Computed values

r2SCAN+D3(BJ) gives Zr3NbTe8 [R-3m] a lattice parameter a of 7.776 angstrom, a unit-cell parameter c of 21.03 angstrom, a calculated density of 6.275 g/cm³, an average distance from each atom to its closest neighbor of 2.857 angstrom and an average interlayer distance d of 7.011 angstrom. DD-PBE0 predicts that HfZrS<sub>6</sub> [Pm, no. 6] has a calculated band gap E<sub>g</sub> of 1.88 eV. rev-vdW-DF2 gives a ZrOsAs(10-10) slab [P-62m, no. 189] (17.0 Å film) a work function φ of 3.92 eV. HISS gives HfTi<sub>2</sub>Ga<sub>2</sub> [P4/mbm, no. 127] a bulk modulus B<sub>0</sub> of 137 GPa. HSE06 hybrid DFT gives In substituting for Sn in SnHg3S4 [I-42m] (1 in 4) (remark: doubtful: it includes the strain energy of another functional's geometry) a ΔE<sub>sub</sub> of -0.60 eV. HSE06 hybrid DFT gives Ta<sub>5</sub>W [Cmmm, no. 65] (remark: doubtful: it includes the strain energy of another functional's geometry) an E<sub>f</sub> of -0.04 eV/atom. MACE-MPA-0 (machine-learned potential) gives Pb3GeO8 [P2] an E<sub>f</sub> of -1.15 eV/atom. r2SCAN-L predicts that 2H-TaS2 [P63/mmc] has a DOS near E<sub>F</sub> (about ±0.4 eV) of 0.633 states/eV per atom.